hybrid DFT (HSE06) run on zinc-blende GaAs in F-43m, Ta on Ga's site, charge 0, spin 1, about Td symmetry, nucleus: As with 4 Ga at 2.45 to 2.46 Å, 6.2 Å from the atom with the most spin, mean of 12 alike (remark: the isotropic part lacks core polarization; in a test radical the isotropic part was over 25% off the all-electron value) finished: principal ⁷⁵As hyperfine value (smallest in size) = 3.68 MHz, principal ⁷⁵As hyperfine value (middle in size) = 3.80 MHz, principal ⁷⁵As hyperfine value (largest in size) = 4.91 MHz